Computed values

Q: What does r²SCAN give for MgYAl (10-10) (P6_3/mmc) (4.4 Å thick layer)?
A: The surface energy is 1.40 J/m2.

Q: What does revTPSS give for antimony substituting for selenium (SbSe) (site 1 of 2) in Li2BaSiSSe3 (Cm) (1-in-12 replacement)?
A: The calculated largest energy gap near the Fermi level is 1.211 eV and the calculated energy separation between the highest filled and lowest empty states is 0.221 eV.

Task: estimate the r²SCAN result for PdAg (11-20) (P-6m2) (5.6 Å thick layer).
Answer: workfunction 4.62 eV

Q: What does r²SCAN+SOC give for Hf4TaN4 (001) (I4/m) (6.8 Å thick layer)?
A: The density of states N(E) averaged over approximately E_F ± 0.2 eV is 0.410 states/eV per atom.

Q: What does r²SCAN give for LaPdSb2 (100) (P4/nmm) (6.7 Å thick layer)?
A: The workfunction is 3.97 eV.

Task: estimate the AM05 result for Pb5S4Se (110) (I4/m) (13.3 Å thick layer).
Answer: calculated band-gap energy 1.24 eV

Task: estimate the MS-PBEl result for bismuth substituting for tin (BiSn) (6-fold site) in a sheet of Sn2O3 (1-in-12 replacement).
Answer: total spin magnetic moment of the cell 1 Bohr magnetons and highest spin moment of any atom 0.196 Bohr magnetons

Task: estimate the r²SCAN+D3(BJ) result for niobium substituting for tungsten (NbW) (next to 6 Se) in W3MoS2Se6 (Cm) (1-in-6 replacement).
Answer: ΔE_sub -0.86 eV

Q: What does r²SCAN give for W2Pt3Pd (110) (Pmm2) (9.0 Å thick layer)?
A: The density of states N(E) averaged over approximately E_F ± 0.2 eV is 0.524 states/eV per atom.

Q: What does r²SCAN give for Bi substituting for Sb (next to 1 Au, 2 Pd and 1 Sb) in Pd3AuSb8 (R-3) (1 in 16)?
A: The unit cell dimension a is 9.311 Å, the c-axis length is 11.44 Å, the mean dopant–neighbour distance over the 4 closest atoms is 2.820 Å and the volumetric strain based on volume per atom is 0.745 %.

Q: What does HSE06 give for the (110) surface of WCr4 (I4/m) (4.6 Å film) (remark: doubtful: it includes the strain energy of another functional's geometry)?
A: The surface energy is 3.93 J/m2.

Task: estimate the GGA-PBEsol result for the (100) surface of Au2CuIn (I4/mmm) (6.3 Å film).
Answer: surface energy 1.00 J/m2

Q: What does HSE06 give for a neutral Pt vacancy in Pt3Pd3Zn (P63/m) (28-atom cell)?
A: The density of states N(E) averaged over approximately E_F ± 0.4 eV is 0.867 states/eV per atom.

Q: What does r²SCAN give for sulfur substituting for selenium (SSe) in ScAgSe2 (P-42_1m) (1-in-16 replacement)?
A: The unit cell dimension a is 6.574 Å, the c-axis length is 4.029 Å, the mean dopant–neighbour distance over the 5 closest atoms is 2.624 Å and the volumetric strain based on volume per atom is -0.735 %.

Q: What does HSE06 give for the (100) surface of LaIr2GaGe (P4/nmm) (12.6 Å film)?
A: The calculated band-gap energy is 0.00 eV.

Q: What does GGA-PBEsol give for Hf2NiAsP (P6_3/mmc)?
A: The enthalpy of formation is -1.13 eV per atom.

Task: estimate the PET-MAD-S 1.6 (machine-learned potential) result for a neutral carbon vacancy (VC) (next to 6 Ta) in TaWC (P-3m1) (relative to the pure elements, supercell of 48 atoms).
Answer: ΔE_f 2.78 eV

Task: estimate the MVS result for Cu3Zn (111) (Pm-3m) (8.4 Å thick layer).
Answer: workfunction 4.80 eV

Q: What does LDA give for cobalt substituting for titanium (CoTi) in a sheet of TiZrTaSe6 (1-in-4 replacement)?
A: The workfunction is 5.37 eV.

Task: estimate the GGA-PBEsol result for Rh2In5 (C2/m).
Answer: Debye temperature from elastic constants 241.1 K

Q: What does GGA-PBEsol give for Ga3NPAs (Imm2)?
A: The min. optical phonon freq. at Γ (imag. as negative) is 71.67 cm^-1.

Task: estimate the r²SCAN+rVV10 result for TlMnAlF6 (P312).
Answer: highest spin moment of any atom 4.443 Bohr magnetons

Q: What does LDA give for a sheet of Sn2PtS6 (C2/m) (thickness 1 layer)?
A: The calculated band-gap energy is 1.39 eV.

Task: estimate the GGA-PBEsol result for Hf5Ti5Ge6 (Amm2).
Answer: density of states N(E) averaged over approximately E_F ± 0.4 eV 0.600 states/eV per atom